Calculated properties

compound & space group & method & result \\
\hline
calcium tin oxide (Ca$_{2}$SnO$_{4}$) & Imma & r²SCAN & m$_{e}$* along a 0.33 m_e; electron effective mass along the c axis 0.39 m_e; m$_{e}$* along b 0.47 m_e \\
KPuO(AsO4) & C2/c & r²SCAN & Pu-site μ$_{spin}$ magnitude (incl. SOC) 3.30 μ_B; net spin magnetisation including spin-orbit coupling 3.86 μB per formula unit \\
Ca3Au8Bi & R3m & r²SCAN & absorptive part of the interband relative permittivity at 0.5 eV 77; absorptive part of the interband relative permittivity at 0.75 eV 72; absorptive part of the interband relative permittivity at 1 eV 63; absorptive part of the interband relative permittivity at 1.25 eV 39; absorptive part of the interband relative permittivity at 1.5 eV 27; absorptive part of the interband relative permittivity at 2 eV 16 \\
PuH2CP2O6 & C2/m & r2SCAN+U & number of electrons in occupied 2p states per C atom 3.6; C 2p-band center vs. VBM (occupied states) -4.06 eV; number of electrons in occupied 3p states per P atom 1.2; P 3p-band center vs. VBM (occupied states) -5.03 eV; number of electrons in occupied 2p states per O atom 4.9; O 2p-band center vs. VBM (occupied states) -2.69 eV \\